{"compound": "Bi₂CoPdO₆", "space_group": "P2₁/c, No. 14", "method": "r²SCAN+U", "remark": "without LO-TO splitting", "highest zone-center phonon [cm-1]": 559}